{"formula": "Ir2HfMg", "sg": "Immm", "xc": "PET-OMat-S (machine-learned potential)", "V/N [A^3/atom]": 16.3}
{"formula": "Al3GaN3P", "sg": "Cm", "xc": "r2SCAN", "V/N [A^3/atom]": 12.9}
{"formula": "MgHfAuZn", "sg": "F-43m", "xc": "MS2", "V/N [A^3/atom]": 17.5}
{"formula": "CoTe5", "sg": "P2/m", "case": "at a pressure of 2 GPa", "xc": "LDA", "V/N [A^3/atom]": 26.4}